[DFT (PBEsol)] Li2CoCuO4 (I-4m2): average DOS within approximately ±0.2 eV of the Fermi level = 0.620 states/eV per atom, near-E_F spin polarization = -44.68 %
[LAK] BiSbTe3 (Cm), Cm order with 56% unlike pairs: calculated band gap = 0.19 eV
[DFT (PBEsol)] B1 rubidium bromide, +2% biaxial strain in the (001) plane, other dimensions held: lowest optical phonon frequency at Γ (imaginary shown as negative) = 71.78 cm^-1, one-third of the trace of the high-frequency dielectric tensor = 2.534, directionally averaged long-wavelength refractive index = 1.592, birefringence (n_e − n_o) = 0.006; vs measured: unstrained RbBr (Fm-3m): electronic permittivity 2.33, refractive index 1.544 (at 750 nm)
[DFT (PBE)] 2H-SiGe: average volume per atom = 22.1 Å^3/atom